GGA-PBEsol predicts that F at the Σ11 (113)[1-10] symmetric tilt grain boundary in fcc Rh (GB solute coverage = 1.19 atoms nm⁻²) (remark: the same calculation in r2SCAN missed its lab check) has a segregation energy at the most favorable segregation site, referenced to the lowest-energy bulk Rh site (negative means segregation is favorable) of -0.80 eV.